DFT results

Crystal  Symmetry  Case  Functional  Remark  m_e* [mₑ]  experiment
orthorhombic MgHgZn2Te4  Ama2  -  DFT-r2SCAN  -  0.10  -
tetragonal CaGe2S3  I4/mmm  on the lattice of CaSn2S3  WC  -  0.20  -
PbZnTe2  I-42d  -  optPBE-vdW  -  0.46  -
cinnabar-type HgSe  -  +3.6% shear strain between [11-20] and [1-100]  r2SCAN+D3(BJ)  -  0.60  unstrained HgSe (F-43m): electron mass 0.03 m_e (density-of-states)
tetragonal Sr3NiN2O  P4/mmm  -0.75% biaxial strain in the (001) plane  DFT-PBEsol  doubtful: the gap is so narrow that the bands may be inverted  2.82  -
CsYHgSe3  Cmcm  +0.75% uniaxial strain along [010]  DFT-r2SCAN  -  0.27  -
rhombohedral P  R-3m  -  r2SCAN+D3(BJ)  -  0.44  P (black phosphorus, Cmce): electron mass 0.362 m_e (single crystal, cyclotron mass, field perpendicular to ab plane, 1.3-3.2 meV, cyclotron resonance)
trigonal TeAsBr  P3m1  -  DFT (LDA)  -  0.21  -